Simulation summary

When the reaction HfCl4 → HfCl3* + Cl* at a full inhibitor layer of hexafluoroacetylacetone (enol) (bound by Hhfac + OH* → C5HO2F6* + H2O; 2.5 per nm²), less one molecule per cell, on non-crystalline HfO2 with 6.7 surface OH groups per square nanometer (supercell area 1.19 nm², p_gas = 10 Pa) is calculated with transition-state theory on ωB97M-V//r2SCAN+rVV10 (remark: not checked against measurements; one patch of a glass that a learned potential made; the reference layer relaxed to a lower form; with estimated vibrations), the activation energy for reaction out of the adsorbed state from the Arrhenius equation at 250 °C is 0.52 eV, the lg(k/s⁻¹) for the reaction starting from the adsorbed state, 250 °C is 7.0, the decadic logarithm of the reverse reaction rate constant, k in s⁻¹, at 250 °C is 4.3 and the log10(r_fwd / s⁻¹) per site at 250 °C, reverse reaction neglected is 4.1.
When the reaction HfCl4 → HfCl3* + Cl* at a full inhibitor layer of butanethiol (bound by BuSH → C4H9S* + ½ H2; 7.0 per nm²), less one molecule per cell, on bare rhodium(111) (supercell area 0.99 nm², p_gas = 10 Pa) is calculated with transition-state theory on rev-vdW-DF2//r2SCAN+rVV10 (remark: not checked against measurements; from a constrained structure, not a true saddle; its electronic state is in doubt; r2SCAN+rVV10's magnetism here may be an artefact; the final products' energy is unknown; the inhibitors move aside, over an unknown barrier; the reference layer relaxed to a lower form; the top may be a constrained point on the way into the layer; with estimated vibrations), the log10 of the net rate per site in s⁻¹ at 150 °C, for this reaction in the absence of competing ones is -36.7, the log10 of the net rate per site in s⁻¹ at 250 °C, for this reaction in the absence of competing ones is -29.7 and the log10 of the net rate per site in s⁻¹ at 350 °C, for this reaction in the absence of competing ones is -25.0.
We ran transition-state theory on optB88-vdW//r2SCAN+rVV10 on the reaction O-H* + Mn(iPr-amd)2 → O-Mn(iPr-amd)* + HiPr-amd (Mn(iPr-amd)2 = bis(N,N'-diisopropylacetamidinato)manganese) at a full inhibitor layer of (dimethylamino)trimethylsilane (bound by SiMe3(NMe2) + H* → SiC3H9* + C2H7N; 2.8 per nm²), less one molecule per cell, on non-crystalline SiO2 with 4.1 surface OH groups per square nanometer (supercell area 1.45 nm², p_gas = 10 Pa) (remark: not checked against measurements; crowded by its periodic images; one patch of a glass that a learned potential made; the slab has a lower form; with estimated vibrations) and found that its activation energy for reaction out of the adsorbed state from the Arrhenius equation at 250 °C is 0.59 eV and its lg(k/s⁻¹) for the reaction starting from the adsorbed state, 250 °C is 4.6.
When the reaction Mo(PhEt)* + H2 → MoH(PhEt·H)* on AlN(0001), with NH2 on three in four of the top Al atoms and NH3 on the rest, carrying the product of Mo(PhEt)2 → Mo(PhEt)* + PhEt (cell footprint 1.00 nm²) is calculated with r2SCAN+rVV10 (remark: not checked against measurements; a higher saddle may lie on the way; a lower path may exist; its electronic state is in doubt; the adsorbed and transition states count from slightly different forms of the surface; the polar slab has an unscreened field; the precursor's own reaction is doubtful; the reference surface relaxed to a lower form), the energy barrier with respect to the adsorbed state is 0.77 eV.
We ran transition-state theory on optB88-vdW//r2SCAN+rVV10 on the reaction Ru(cymene)(chd·H)* + H2 → RuH(cymene)(chd·H)* + H* (with that H on an atom that held the fragment) on amorphous Si3N4 with 4.3 NH2 and 4.3 NH per nm², carrying the product of N-H* + Ru(cymene)(chd) → N-Ru(cymene)(chd·H)* (1.16 nm² cell, gas at 10 Pa) (remark: not checked against measurements; a lower path may exist; its edge-sharing tetrahedra may be unusually reactive; one patch of a glass that a learned potential made; the product can fall back, so it assumes a further step that takes 1 s; the reference surface relaxed to a lower form; the slab has a lower form; the surface rearranged as it relaxed; with estimated vibrations) and found that its log10 of the net rate per site in s⁻¹ at 150 °C, for this reaction in the absence of competing ones is -15.8, its log10 of the net rate per site in s⁻¹ at 250 °C, for this reaction in the absence of competing ones is -14.9, its log10 of the net rate per site in s⁻¹ at 350 °C, for this reaction in the absence of competing ones is -14.4 and its log10 of the net rate per site in s⁻¹ at 450 °C, for this reaction in the absence of competing ones is -14.0.
When H2O adsorbed on a full inhibitor layer of (dimethylamino)dimethyl(octyl)silane (bound by SiMe2(nOct)(NMe2) → SiC11H26N* + CH3*; 1.3 per nm²) on bare tungsten(110) (cell footprint 1.48 nm²) is calculated with r2SCAN+rVV10, the μ_cell(after adsorption) − μ_cell(before adsorption), positive for the positive end outward is 0.02 e Å, the ΔWF upon adsorption is -0.02 eV, the zero-point energy correction to the adsorption energy is 0.07 eV and the entropy change upon adsorption within the harmonic approximation, T = 250 °C, p = 1 bar is -141 J/(mol K).
When the reaction N-H* + MoO2Cl2 → N-MoO2Cl* + HCl at a full inhibitor layer of butanethiol (bound by BuSH + NH2* → C4H9S* + NH3; 3.4 per nm²), less one molecule per cell, on NH2/H-terminated Si(100)-(2×1) (one of each per dimer, all NH2 on the same side of the dimer row) (supercell area 1.18 nm², p_gas = 10 Pa) is calculated with transition-state theory on rev-vdW-DF2//r2SCAN+rVV10 (remark: not checked against measurements; an unconfirmed saddle; with estimated vibrations), the log10 of the net rate per site in s⁻¹ at 250 °C, for this reaction in the absence of competing ones is -2.4, the log10 of the net rate per site in s⁻¹ at 400 °C, for this reaction in the absence of competing ones is -2.1 and the log10 of the net rate per site in s⁻¹ at 550 °C, for this reaction in the absence of competing ones is -1.8.
We ran transition-state theory on ωB97M-V//r2SCAN+rVV10 on the reaction C4H10O3P* + H2 → BuPO3H2 + H* at a full inhibitor layer of butylphosphonic acid (bound by BuPO3H2 + OH* → PC4H10O3* + H2O; 3.4 per nm²) on amorphous MoO3 with 4.1 OH/nm² (model of the native oxide on Mo) (supercell area 1.46 nm², p_gas = 10 Pa) (remark: r2SCAN+rVV10 missed its lab check on layers' densities and losses; an upper limit; from a constrained structure, not a true saddle; one patch of a glass that a learned potential made; the reference surface relaxed to a lower form; with estimated vibrations) and found that its activation energy for reaction out of the adsorbed state from the Arrhenius equation at 250 °C is 1.82 eV, its lg(k/s⁻¹) for the reaction starting from the adsorbed state, 250 °C is -5.9 and its log10 of the reaction probability at 250 °C is -18.6.
We ran optB88-vdW//r2SCAN+rVV10 on the reaction Ru(tmm)(CO)3 → Ru(tmm)(CO)3* (between the inhibitors; Ru(tmm)(CO)3 = tricarbonyl(trimethylenemethane)ruthenium) at a full inhibitor layer of butylamine (bound by BuNH2 → C4H10N* + ½ H2; 2.5 per nm²) on bare ruthenium(0001) (cell footprint 1.57 nm²) (remark: not checked against measurements; the inhibitors move aside, over an unknown barrier) and found that its ΔE_rxn (separated reactants → adsorbed products) is -2.25 eV.
We ran transition-state theory on optB88-vdW//r2SCAN+rVV10 on the reaction [C3H2N2]H* + Ru(EtCp)2 → [C3H2N2]Ru(EtCp)* + EtCpH (Ru(EtCp)2 = bis(ethylcyclopentadienyl)ruthenium) at a full inhibitor layer of imidazole (bound by imidazole → C3H3N2* + ½ H2; 6.1 per nm²) on bare copper(111) (supercell area 1.48 nm², p_gas = 10 Pa) (remark: not checked against measurements; from a constrained structure, not a true saddle; the final products' energy is unknown; with estimated vibrations) and found that its log10 of the net rate per site in s⁻¹ at 150 °C, for this reaction in the absence of competing ones is -49.2, its log10 of the net rate per site in s⁻¹ at 250 °C, for this reaction in the absence of competing ones is -39.9 and its log10 of the net rate per site in s⁻¹ at 350 °C, for this reaction in the absence of competing ones is -33.6.
When the reaction Si-H* + MoF6 → Si-F* + MoHF5 on H-terminated Si0.5Ge0.5(100)-(2×1) (one H per dimer atom) (cell footprint 1.22 nm²) is calculated with r2SCAN+rVV10 (remark: this method missed its lab check on barriers; an electron probably moves on adsorption; one random arrangement of the alloy; the path was followed in a higher electronic state), the energy barrier with respect to the adsorbed state is 0.87 eV.
When the reaction Mo(CO)6 → Mo(CO)5* + CO* at a full inhibitor layer of butanal (bound by butanal → C4H7O* + ½ H2; 5.6 per nm²), less one molecule per cell, on clean TiN(100) (cell footprint 1.78 nm²) is calculated with optB88-vdW//r2SCAN+rVV10 (remark: not checked against measurements; other bonds change too; the inhibitors move aside, over an unknown barrier), the transition-state energy referenced to the reactants at infinite separation is 1.15 eV, the energy barrier with respect to the adsorbed state is 1.81 eV, the ΔE‡ shift of the TS level by the inhibitor (inhibited − uninhibited, best site on each) is 1.97 eV and the ΔE_rxn (separated reactants → adsorbed products) is 0.44 eV.
When MoO2Cl2 adsorbed on a full inhibitor layer of butylphosphonic acid (bound by BuPO3H2 → PC4H10O3* + ½ H2; 4.8 per nm²) on bare platinum(111) (cell footprint 1.67 nm²) is calculated with transition-state theory on r2SCAN+rVV10 (remark: not checked against measurements; with estimated vibrations), the kB T² d ln k_des/dT for molecular desorption at 400 °C is 0.71 eV, the log10 of the pre-exponential factor for molecular desorption in s⁻¹ at 400 °C is 17.4, the log10 of the rate coefficient for molecular desorption in s⁻¹ at 250 °C is 10.5, the log10 of the rate coefficient for molecular desorption in s⁻¹ at 400 °C is 12.1 and the log10 of the rate coefficient for molecular desorption in s⁻¹ at 550 °C is 13.0.
We ran ωB97M-V//r2SCAN+rVV10 on the reaction Ru(dmbd)(CO)3 → Ru(dmbd)(CO)2* + CO (Ru(dmbd)(CO)3 = tricarbonyl(2,3-dimethylbutadiene)ruthenium) on amorphous Al2O3 with 7.2 F per nm² (1.11 nm² cell) (remark: not checked against measurements; one patch of a glass that a learned potential made; the slab has a lower form) and found that its ΔE_rxn (separated reactants → adsorbed products) is 0.00 eV, its reaction energy from the separated reactants to the separated products is 0.19 eV and its by-product desorption energy is 0.19 eV.
We ran transition-state theory on rev-vdW-DF2//r2SCAN+rVV10 on the reaction Ru(tmm)(CO)3 → RuC6H6O2* + CO* (Ru(tmm)(CO)3 = tricarbonyl(trimethylenemethane)ruthenium) at a full inhibitor layer of butanethiol (bound by BuSH → C4H9S* + ½ H2; 5.0 per nm²) on Mo(110) with a (2×1) array of threefold-coordinated O adatoms at a coverage of 0.5 ML (supercell area 1.82 nm², p_gas = 10 Pa) (remark: not checked against measurements; a structure isn't fully relaxed; from a constrained structure, not a true saddle; with estimated vibrations) and found that its lg(k/s⁻¹) for the reaction starting from the adsorbed state, 250 °C is -26.2.
When the reaction Ru(tmm)(CO)3 → Ru(tmm)(CO)2* + CO (Ru(tmm)(CO)3 = tricarbonyl(trimethylenemethane)ruthenium) at a full inhibitor layer of aniline (bound by aniline + OH* → C6H6N* + H2O; 3.3 per nm²), less one molecule per cell, on (0001) facet of hexagonal La2O3 bearing 10.0 hydroxyl (OH) groups per square nanometer (supercell area 1.20 nm², p_gas = 10 Pa) is calculated with transition-state theory on r2SCAN+rVV10 (remark: not checked against measurements; the slab has a lower form; the surface has many forms, and lower ones may exist; with estimated vibrations), the log10 of the net rate per site in s⁻¹ at 150 °C, for this reaction in the absence of competing ones is -15.4, the log10 of the net rate per site in s⁻¹ at 250 °C, for this reaction in the absence of competing ones is -12.7 and the log10 of the net rate per site in s⁻¹ at 350 °C, for this reaction in the absence of competing ones is -10.9.